{"formula": "Sc2GaN3", "sg": "I4/mmm", "xc": "DFT-PBEsol", "mean atomic volume [Å^3/atom]": 10.7}
{"formula": "Ge4SSeTe2", "sg": "R3m", "xc": "r2SCAN+rVV10+SOC", "remark": "doubtful: the gap is so narrow that the bands may be inverted", "electron band mass [m0]": 0.21}